C54 titanium disilicide [No. 70], (100)-oriented surface, 6.0 Å film by DFT-PBE (remark: doubtful: it includes the strain energy of another functional's geometry) => surface energy 2.09 J/m²
gallium aluminum arsenide (Ga$_{5}$AlAs$_{6}$) [No. 8], (010)-oriented surface, 18.3 Å film by HSE06@PBE => calculated band gap 1.42 eV
indium gallium copper oxide (InGaCuO$_{4}$) [No. 160], neutral vacancy on the O sublattice (V$_\text{O}$) (next to 1 Ga), 28-atom cell, from the pure elements by DFT-r2SCAN (remark: doubtful: it includes the strain energy of another functional's geometry) => defect formation energy 4.03 eV
Y2AsBr3 [P4/mmm], tin dopant on an arsenic site, sublattice concentration 1/4 by DFT-PBEsol => substitution energy 1.10 eV